First-principles data

Q: What does DFT (r2SCAN) give for CoNiB2 (Pmc21, orthorhombic)?
A: The calculated energy gap is 0.00 eV.

Task: estimate the DFT (r2SCAN) result for V5Al (Cmmm, orthorhombic).
Answer: Debye temperature derived from elastic moduli 487.1 K

Task: estimate the DFT (r2SCAN) result for the (100) surface of BaIr2Sn2 (I4/mmm) (4.4 Å film).
Answer: electronic density of states near the Fermi level (within about 0.2 eV) 0.725 states/eV per atom

Q: What does MACE-MPA-0 (machine-learned potential) give for TiPtAl2 (P4/mmm)?
A: The average volume per atom is 15.3 Å³ per atom.

Task: estimate the hybrid DFT (HSE06) result for CuAsSe2 (Pna21, orthorhombic).
Answer: calculated energy gap 0.65 eV

Task: estimate the optB88-vdW result for ZrMoSi(001) (Pnma, orthorhombic) (slab thickness = 4.1 Å).
Answer: vacuum work function 4.42 eV

Task: estimate the PET-OMat-S (machine-learned potential) result for palladium substituting for gold in Hf4Pt3Au (Pm, monoclinic) (substitution level 1/4).
Answer: substitution energy -0.42 eV

Q: What does DFT-PBEsol give for a neutral nitrogen monovacancy (next to 4 Mo and 2 Ti) in Ti2Mo2N3 (I4/mmm, tetragonal) (supercell of 35 atoms)?
A: The electronic density of states near the Fermi level (within about 0.4 eV) is 0.468 states/eV per atom.